DFT results

Within DFT-r2SCAN, a single O atom inserted into amorphous TiB2 (mean value for the set of cells) (remark: not checked against measurements; the glass itself settled at a site, which makes this unsure; the glass itself settled at a saddle, which makes this unsure; a most stable site has a host atom moved to another place, and a lower one may have been missed; an unconverged hop may be higher; a lower path may have been missed; a learned potential made the glass) is found to have a zero-point correction to the activation energy of diffusion of -0.03 eV.